First-principles data

At the DD-PBE0 on HSE06 geometries level, the Si$_\text{Hf}$-Zr$_\text{Hf}$ associate in baddeleyite-type hafnium oxide (charge +1, spin 1/2, about C1 symmetry, nucleus: Hf with 7 O at 2.02 to 2.39 Å, 2.07 Å from the atom with the most spin) (remark: the isotropic part lacks core polarization) shows an A$_{iso}$(¹⁷⁷Hf) of -22.0 MHz and a dipolar ¹⁷⁷Hf hyperfine coupling constant T (A∥ = a$_{iso}$ + 2T) of -0.94 MHz.